## gaseous BH(NEt2)⁻, anion of: (diethylamido)hydridoboron
ωB97M-V//ωB97X-D3(BJ) results
remark: the ion is at best metastable
multiplicity of the electronic ground state: 1

## the gas-phase reaction Si2Cl6 + NH3 → Si(SiCl3)Cl2(NH2) + HCl
transition-state theory on CCSD(T)//PBE0-D3(BJ) results
remark: not checked against measurements; the barrier from the reactants' complex may be much higher
log10 of the reaction frequency per molecule (s⁻¹) in 100 Pa of co-reactant at 200 °C: -2.9
log10 of the reaction frequency per molecule (s⁻¹) in 100 Pa of co-reactant at 300 °C: -1.9
log10 of the reaction frequency per molecule (s⁻¹) in 100 Pa of co-reactant at 400 °C: -1.2